Computed values

Q: What does HSE give for Zn<sub>6</sub>SiO<sub>8</sub> (I-42m)?
A: The volume is 12.1 Å3/atom.